Crystal	Symmetry	Functional	Remark	Result
Ca5GeSe6	C2/m	r2SCAN+rVV10	-	elastic constant (C11) 101 GPa; elastic constant (C12) 27.4 GPa; elastic constant (C13) 36.8 GPa; elastic constant (C22) 101 GPa; elastic constant (C23) 36.7 GPa; elastic constant (C33) 92.4 GPa
BaZn2	Imma, #74	r2SCAN	-	elastic constant (C44) 8.6 GPa; elastic constant (C55) 8.5 GPa; elastic constant (C66) 3.3 GPa
AgInTeSe	Cc, #9	r2SCAN+rVV10	-	elastic constant (C44) 19.3 GPa; elastic constant (C55) 19.0 GPa; elastic constant (C66) 8.1 GPa; elastic constant (C15) -1.1 GPa; elastic constant (C25) 1.0 GPa; elastic constant (C35) -0.5 GPa
ErCu4Ag	F-43m	r2SCAN	-	elastic constant (C11) 183 GPa; elastic constant (C12) 94.1 GPa; elastic constant (C44) 44.2 GPa
C12H17NO4	C2/c, #15	r2SCAN+rVV10	-	elastic constant (C11) 18.1 GPa; elastic constant (C12) 8.9 GPa; elastic constant (C13) 5.8 GPa; elastic constant (C22) 26.8 GPa; elastic constant (C23) 33.6 GPa; elastic constant (C33) 99.0 GPa
Sr3NiC4	C2/m	r2SCAN	-	elastic constant (C46) 12.0 GPa
CaAgAu2Zn4	R-3m	r2SCAN	-	elastic constant (C11) 148 GPa; elastic constant (C12) 84.8 GPa; elastic constant (C13) 43.4 GPa; elastic constant (C33) 60.5 GPa; elastic constant (C44) 14.3 GPa; elastic constant (C14) -21.2 GPa
In2WO6	Pnnm, #58	r2SCAN	-	elastic constant (C44) 64.2 GPa; elastic constant (C55) 44.4 GPa; elastic constant (C66) 47.4 GPa
CrCoRuGe	F-43m	r2SCAN	-	elastic constant (C11) 262 GPa; elastic constant (C12) 207 GPa; elastic constant (C44) 131 GPa
Ca2ZnCrN4	Pmn21, #31	r2SCAN	elastically unstable	elastic constant (C11) 232 GPa; elastic constant (C12) 83.2 GPa; elastic constant (C13) 64.8 GPa; elastic constant (C22) 204 GPa; elastic constant (C23) 77.5 GPa; elastic constant (C33) 190 GPa
VMoO5	Cm, #8	r2SCAN+U+rVV10	-	elastic constant (C44) 43.9 GPa; elastic constant (C55) 53.9 GPa; elastic constant (C66) 32.7 GPa; elastic constant (C15) -6.5 GPa; elastic constant (C25) 11.2 GPa; elastic constant (C35) 0.6 GPa
NbCoRuRh	Pmmm, #47	r2SCAN	-	elastic constant (C11) 356 GPa; elastic constant (C12) 213 GPa; elastic constant (C13) 210 GPa; elastic constant (C22) 308 GPa; elastic constant (C23) 154 GPa; elastic constant (C33) 366 GPa